First-principles data

BaSrZr2O6 (space group Amm2) was studied in DFT (LDA), where its theoretical Eg (direct) equals 3.462 eV.